First-principles data

r2SCAN+rVV10 predicts that a free-standing Hf0.5Zr0.5O2 slab (parent phase: tetragonal P42/nmc, orientation: (101), cation layers: 5) (indexed with a = 3.6 Å, b = 3.6 Å, c = 5.2 Å, alternating Hf/Zr layers, coverage of 3 HCl per 45 Å² surface cell on each side) (remark: not checked against measurements; it may have no barrier to the lower form; sensitive to the arrangement of H; only metastable) has an effective coordination number in cation layer 1 (counted from the face with the higher vacuum level) of 6.2, an effective coordination number in cation layer 2 (counted from the face with the higher vacuum level) of 6.2, an effective coordination number in cation layer 3 (counted from the face with the higher vacuum level) of 6.3, an effective coordination number in cation layer 4 (counted from the face with the higher vacuum level) of 6.2 and an effective coordination number in cation layer 5 (counted from the face with the higher vacuum level) of 6.0.